Calculated properties

formula	case	theory	remark	result
4-layer GaS with stacking sequence AbbA-BccB-CaaC-AccA	site letters run upward through the stack, cations lowercase and anions uppercase	rev-vdW-DF2 with spin-orbit coupling	not checked against measurements	V_2 − V_1 (mean electrostatic potential at each layer's atoms, layers numbered from the bottom) -9.1 mV; V_3 − V_2 (mean electrostatic potential at each layer's atoms, layers numbered from the bottom) -16.2 mV; V_4 − V_3 (mean electrostatic potential at each layer's atoms, layers numbered from the bottom) -6.9 mV
6-layer stack of BN in Ab Bc Ca Ab Bc Ab stacking	site letters run upward through the stack, cations lowercase and anions uppercase	LDA	not checked against measurements	V_2 − V_1 (mean electrostatic potential at each layer's atoms, layers numbered from the bottom) 163.4 mV; V_3 − V_2 (mean electrostatic potential at each layer's atoms, layers numbered from the bottom) 147.8 mV; V_4 − V_3 (mean electrostatic potential at each layer's atoms, layers numbered from the bottom) 147.8 mV; V_5 − V_4 (mean electrostatic potential at each layer's atoms, layers numbered from the bottom) 141.6 mV; V_6 − V_5 (mean electrostatic potential at each layer's atoms, layers numbered from the bottom) -157.4 mV